a Si vacancy near the interface of nitrided SiO2 on Si0.75Ge0.25(110) strained to Si, 2.7 Å into the Si0.75Ge0.25 from interface 1, at a site bonded to 2 Ge + 2 Si / HSE06 (remark: one site in one model; one charge is only metastable; a nearby site is lower; a lower state of another sort isn't counted; includes a wider rearrangement of the stack; its rebonding leaves an atom further out short of a bond; not converged with the cell's size; this method missed its lab check) / vertical level above valence band of Si0.75Ge0.25 (charge +2 to +1): 0.07 eV / relaxation energy after the vertical transition (charge +2 to +1): 0.34 eV / mass-weighted displacement ΔQ between the charge states (+2/+1): 3.1 amu^½ Å